First-principles data

DFT (LDA) gives an α-In2Se3-type monolayer of GaInSSe2 (Se-Ga-S-In-Se from the bottom) (the polar form is the one with its fourfold metal below, uniform polarization reversal at fixed lattice) (remark: not checked against measurements) a ΔE_sw from the polar form of 499.69 meV per 5-atom cell and a ΔE_sw back from the reversed form of 13.00 meV per 5-atom cell.